## cesium lithium yttrium bromide CsLi₂YBr₆ in P1, #1, Zn dopant on a Li site (Zn_Li) (site 2 of 2), 1 in 6
r2SCAN+D3(BJ) results
remark: doubtful: it includes the strain energy of another functional's geometry
substitutional energy: 3.60 eV